Calculated properties

WAlB MAB phase was studied in r2SCAN meta-GGA, where its ρ_calc equals 10.64 g/cm³, its formation energy with respect to competing phases equals -20 meV/atom, its cohesive energy equals 6.24 eV atom⁻¹ and its DOS at the Fermi level equals 0.19 per eV per atom.

Within DFT (PBE), CeN (Fm-3m) is found to have a ρ_calc of 7.93 g/cm³, a formation energy with respect to competing phases of -288 meV/atom, a cohesive energy of 6.29 eV atom⁻¹ and a DOS at the Fermi level of 1.24 per eV per atom. As measured, it has a density of 7.89 g/cm³ and a cohesive energy of 293 kcal/mol (six-coordinate structure).

Within DFT (PBE), Cs10Cd2O7 (P-1) is found to have a ρ_calc of 4.66 g/cm³, a formation energy with respect to competing phases of -6 meV/atom and a cohesive energy of 2.64 eV atom⁻¹.

PON (P222_1) was studied in r2SCAN meta-GGA, where its ρ_calc equals 2.67 g/cm³, its formation energy with respect to competing phases equals 9 meV/atom and its cohesive energy equals 4.95 eV atom⁻¹.

NbS3 (P-1) (spin polarisation off) was studied in DFT (PBE), where its ρ_calc equals 3.58 g/cm³ and its cohesive energy equals 4.84 eV atom⁻¹. In the lab, NbS3 (distorted ZrSe3 type, P-1) shows a density of 4.143 g/cm³.

KSn2Cl5 (I4/mcm) was studied in r2SCAN+rVV10, where its ρ_calc equals 3.50 g/cm³, its formation energy with respect to competing phases equals -15 meV/atom and its cohesive energy equals 3.32 eV atom⁻¹.

Within r2SCAN meta-GGA, LaCuSi (P63/mmc) is found to have a ρ_calc of 5.94 g/cm³, a formation energy with respect to competing phases of -42 meV/atom, a cohesive energy of 4.84 eV atom⁻¹ and a DOS at the Fermi level of 0.25 per eV per atom.

LaCuAs2 (P4/nmm) was studied in r2SCAN meta-GGA, where its ρ_calc equals 7.00 g/cm³, its formation energy with respect to competing phases equals 7 meV/atom, its cohesive energy equals 4.38 eV atom⁻¹ and its DOS at the Fermi level equals 0.24 per eV per atom.

Within r2SCAN meta-GGA, K3Nb3O6(BO3)2 (P31m) is found to have a ρ_calc of 3.82 g/cm³, a formation energy with respect to competing phases of -12 meV/atom and a cohesive energy of 6.16 eV atom⁻¹.

AcS (Fm-3m) was studied in r2SCAN+rVV10, where its ρ_calc equals 7.68 g/cm³, its formation energy with respect to competing phases equals -103 meV/atom, its cohesive energy equals 5.79 eV atom⁻¹ and its DOS at the Fermi level equals 0.53 per eV per atom.

Within r2SCAN meta-GGA, ordered Cs1.5Na0.5WO4 (P-3m1) is found to have a ρ_calc of 5.27 g/cm³, a formation energy with respect to competing phases of 7 meV/atom and a cohesive energy of 5.35 eV atom⁻¹.

Ca2RhSi2 (C2/m) was studied in r2SCAN meta-GGA, where its ρ_calc equals 3.87 g/cm³, its cohesive energy equals 4.55 eV atom⁻¹ and its DOS at the Fermi level equals 0.387 per eV per atom.

Within r2SCAN meta-GGA, MoAlSi (P3212) is found to have a ρ_calc of 5.91 g/cm³, a formation energy with respect to competing phases of 16 meV/atom, a cohesive energy of 5.03 eV atom⁻¹ and a DOS at the Fermi level of 0.55 per eV per atom.

Bi2WO6 (Aea2) was studied in r2SCAN meta-GGA, where its ρ_calc equals 9.23 g/cm³ and its cohesive energy equals 5.13 eV atom⁻¹. Measurements on Bi2WO6 (Pca21) find a density of 9.5 g/cm³.

Within r2SCAN+rVV10, NaLu2Os (Fm-3m) is found to have a ρ_calc of 11.47 g/cm³, a formation energy with respect to competing phases of 254 meV/atom, a cohesive energy of 4.71 eV atom⁻¹ and a DOS at the Fermi level of 0.84 per eV per atom.

Li6O(O2)2 (P-3m1) was studied in r2SCAN meta-GGA, where its ρ_calc equals 2.17 g/cm³ and its cohesive energy equals 3.72 eV atom⁻¹.